Calculated properties

Formula	Space group	Functional	Result
KPbB5O9	P2_1/c	r2SCAN shifted to the HSE06 gap + SOC	static refractive index n(0) 1.68; optical dielectric constant 2.83; 589 nm refractive index 1.71; long-wavelength refractive-index anisotropy 0.037; optical birefringence at 589 nm 0.038; reciprocal dispersive power 43
cesium hydride CsH2	C2/m	r2SCAN shifted to the HSE06 gap	static refractive index n(0) 1.62; optical dielectric constant 2.62; 589 nm refractive index 1.67; long-wavelength refractive-index anisotropy 0.048; optical birefringence at 589 nm 0.060; reciprocal dispersive power 15
C10H9NO	P2_1	r2SCAN+rVV10 shifted to the HSE06 gap	static refractive index n(0) 1.76; optical dielectric constant 3.12; 589 nm refractive index 1.81; long-wavelength refractive-index anisotropy 0.273; optical birefringence at 589 nm 0.318; reciprocal dispersive power 22
AgHP2O6	C2/c	r2SCAN+rVV10 shifted to the HSE06 gap	static refractive index n(0) 1.69; optical dielectric constant 2.86; 589 nm refractive index 1.71; long-wavelength refractive-index anisotropy 0.050; optical birefringence at 589 nm 0.049; reciprocal dispersive power 49
VO(SeO4)	C2/c	r2SCAN shifted to the HSE06 gap	static refractive index n(0) 2.07; optical dielectric constant 4.28; 589 nm refractive index 2.15; long-wavelength refractive-index anisotropy 0.475; optical birefringence at 589 nm 0.567; energy at which direct absorption first reaches 1 per micrometre 2.81 eV
C8H13BaCoNO10	P-1	r2SCAN+U+rVV10 shifted to the HSE06 gap	static refractive index n(0) 1.64; optical dielectric constant 2.70; 589 nm refractive index 1.66; long-wavelength refractive-index anisotropy 0.067; optical birefringence at 589 nm 0.071; reciprocal dispersive power 53
Na5TaS4Br2	Amm2	r2SCAN+rVV10 shifted to the HSE06 gap	static refractive index n(0) 1.92; optical dielectric constant 3.67; 589 nm refractive index 1.99; long-wavelength refractive-index anisotropy 0.042; optical birefringence at 589 nm 0.053; reciprocal dispersive power 15
lithium indium gallium fluoride LiInGa2F8	P-3	r2SCAN shifted to the HSE06 gap	static refractive index n(0) 1.56; optical dielectric constant 2.44; 589 nm refractive index 1.59; long-wavelength refractive-index anisotropy 0.008; optical birefringence at 589 nm 0.009; reciprocal dispersive power 29
Ti9O17	P-1	r2SCAN+U shifted to the HSE06 gap	static refractive index n(0) 2.59; optical dielectric constant 6.70; 589 nm refractive index 2.13; long-wavelength refractive-index anisotropy 0.463; optical birefringence at 589 nm 0.595; energy at which direct absorption first reaches 1 per micrometre 1.32 eV
yttrium phosphide YP7	P2_1/c	r2SCAN shifted to the HSE06 gap	static refractive index n(0) 3.67; optical dielectric constant 13.5; 589 nm refractive index 4.45; long-wavelength refractive-index anisotropy 0.132; optical birefringence at 589 nm 0.481; energy at which direct absorption first reaches 1 per micrometre 1.50 eV
lithium iron bromide Li6FeBr8	I4/mmm	r2SCAN+U shifted to the HSE06 gap	static refractive index n(0) 1.84; optical dielectric constant 3.37; 589 nm refractive index 1.87; reciprocal dispersive power 35; energy at which direct absorption first reaches 1 per micrometre 4.49 eV; theoretical absorption onset relative to the band gap 0.62 eV
cesium lithium titanium fluoride Cs2LiTiF6	C2/m	r2SCAN+U shifted to the HSE06 gap	static refractive index n(0) 1.50; optical dielectric constant 2.26; 589 nm refractive index 1.51; long-wavelength refractive-index anisotropy 0.014; optical birefringence at 589 nm 0.015; reciprocal dispersive power 75
CePtBi intermetallic	F-43m	r2SCAN+rVV10 shifted to the HSE06 gap	static refractive index n(0) 5.92; optical dielectric constant 35.0; 589 nm refractive index 3.35; energy at which direct absorption first reaches 1 per micrometre 0.21 eV; theoretical absorption onset relative to the band gap 0.16 eV; energy at which direct absorption first reaches 10 per micrometre 0.79 eV
Ag2TeSeS2	Cc	r2SCAN shifted to the HSE06 gap	static refractive index n(0) 2.91; optical dielectric constant 8.49; 589 nm refractive index 3.62; long-wavelength refractive-index anisotropy 0.225; optical birefringence at 589 nm 0.225; energy at which direct absorption first reaches 1 per micrometre 2.09 eV
Bi(N3)3 (bismuth(III) azide)	P-1	r2SCAN shifted to the HSE06 gap + SOC	static refractive index n(0) 2.34; optical dielectric constant 5.49; 589 nm refractive index 2.54; long-wavelength refractive-index anisotropy 0.397; optical birefringence at 589 nm 0.465; energy at which direct absorption first reaches 1 per micrometre 2.74 eV
SrBiMnFeO6	R3	r2SCAN+U shifted to the HSE06 gap	static refractive index n(0) 2.56; optical dielectric constant 6.58; 589 nm refractive index 2.80; long-wavelength refractive-index anisotropy 0.019; optical birefringence at 589 nm 0.016; energy at which direct absorption first reaches 1 per micrometre 2.69 eV